Computed values

## Lu2AsTe in R-3m, #166
PBEsol results
lowest q = 0 optical phonon frequency ν_opt (minus sign if imaginary): 98.96 cm-1

## Hf4BN3 in Pm-3m, #221
PET-OMAD-S (machine-learned potential) results
lowest q = 0 optical phonon frequency ν_opt (minus sign if imaginary): 138.6 cm-1

## Ga3BP4 in R3m, #160
PBEsol results
lowest q = 0 optical phonon frequency ν_opt (minus sign if imaginary): 68.13 cm-1
mean κ_lat (T = 300 K): 24.93 W/mK
basal-plane (⊥ c) lattice thermal conductivity at T = 300 K: 25.74 W/mK
lattice thermal conductivity κL along c at 300 K: 23.32 W/mK
average lattice thermal conductivity of the isotopically pure crystal at 300 K: 26.10 W/mK

## LaIrZn in P-6m2, #187, +2.4% uniaxial deformation along [1-100], cell otherwise fixed
HSE06 results
lowest q = 0 optical phonon frequency ν_opt (minus sign if imaginary): 60.44 cm-1

## Hf2AlC MAX phase in P6_3/mmc, #194, lattice parameters set to Hf2GaC values
PBEsol results
lowest q = 0 optical phonon frequency ν_opt (minus sign if imaginary): 57.33 cm-1

## CdZnSi2SbP3 in P1, #1
r2SCAN results
lowest q = 0 optical phonon frequency ν_opt (minus sign if imaginary): 71.44 cm-1

## H2HgF4 in C2/m, #12, external pressure of 1.5 GPa
HSE06+D3 results
lowest q = 0 optical phonon frequency ν_opt (minus sign if imaginary): 95.42 cm-1

## CdIn4P4Se in R3m, #160
r2SCAN results
lowest q = 0 optical phonon frequency ν_opt (minus sign if imaginary): 32.70 cm-1
basal-plane (⊥ c) lattice thermal conductivity at T = 300 K: 16.25 W/mK
average lattice thermal conductivity of the isotopically pure crystal at 300 K: 14.01 W/mK

## TiAg in Pmma, #51, -2.4% biaxial strain parallel to (010)
EAM (force field) results
lowest q = 0 optical phonon frequency ν_opt (minus sign if imaginary): 76.57 cm-1

## Hf2P2TeSe in Imm2, #44
PBEsol results
lowest q = 0 optical phonon frequency ν_opt (minus sign if imaginary): 101.8 cm-1

## Ba2ScZrO6 in Fm-3m, #225
r2SCAN results
lowest q = 0 optical phonon frequency ν_opt (minus sign if imaginary): 82.34 cm-1

## CsInH4 in F-43m, #216
PET-OMAD-S (machine-learned potential) results
lowest q = 0 optical phonon frequency ν_opt (minus sign if imaginary): -124.7 cm-1

## RbScTe2 in R-3m, #166
PBEsol results
lowest q = 0 optical phonon frequency ν_opt (minus sign if imaginary): 67.88 cm-1

## TaNb2MoP4 in Pmm2, #25
PET-OMat-S (machine-learned potential) results
lowest q = 0 optical phonon frequency ν_opt (minus sign if imaginary): 81.16 cm-1

## Sc3PtGa2Al3 in P-62m, #189
PET-OMat-S (machine-learned potential) results
lowest q = 0 optical phonon frequency ν_opt (minus sign if imaginary): 110.8 cm-1

## HfAl2Si in I4/mmm
SevenNet-l3i5 (machine-learned potential) results
lowest q = 0 optical phonon frequency ν_opt (minus sign if imaginary): -66.04 cm-1